Simulation summary

KAsSeO6 (No. 149), (11-20) facet, 4.8 Å thick film by PBEsol => electron affinity 4.19 eV
rhombohedral BiFeO3 (No. 161) by DD-r2SCANH => calculated maximum gap around the Fermi energy 2.762 eV, calculated energy of the lowest unoccupied state relative to the highest occupied state 2.762 eV, highest spin moment of any atom 4.053 Bohr magnetons [observed: ordered moment 3.75 μB (R3c, for Fe)]
Cs2In2As2O (No. 12) by rSCAN (remark: doubtful: it includes the strain energy of another functional's geometry) => ΔEf -0.91 eV/atom
Ca2PdCuP2 (No. 187), Zr_Ca, site fraction 1/18 by LDA (remark: doubtful: it includes the strain energy of another functional's geometry) => substitution energy E_sub -0.06 eV